Calculated properties

Calculations on the (10-10) surface of TaNi3 [P63/mmc] (8.8 Å film) with r²SCAN yield an electronic DOS in a window of about ±0.2 eV centered on the Fermi energy of 0.456 states/eV per atom.
With r2SCAN+rVV10, we obtain for the Mg_V defect in Y₂V₂O₇ [Fd3̄m] (1 out of 8) a substitutional energy of 0.5 eV.
Calculations on Cl substituting for N in rock-salt GaN [Fm-3m] (1 in 27) with r2SCAN+D4 yield a substitutional energy of 3.5 eV.
Calculations on the Ir_Ta defect in D022 TaPd₃ (1 out of 9) with PET-OMat-S (machine-learned potential) yield a substitutional energy of 2.0 eV.